Computed values

an N dangling bond (backed by two Si) with added F near the interface of Si3N4 on the polar faces of Al0.25Ga0.75N, 1.8 Å into the amorphous Si3N4 from interface 2, the N face, (000-1), of Al0.25Ga0.75N against Si3N4 by HSE (remark: one site in one model; one charge is only metastable; a lower structure may be missing; the passivant doesn't stay bonded at the defect; the defect moves or rebonds away from this site; a nearby site is lower; a lower state of another sort isn't counted; this method missed its lab check) -> Fermi level position above the Al0.25Ga0.75N VBM where the stable charge state changes between -1 and -2 -0.58 eV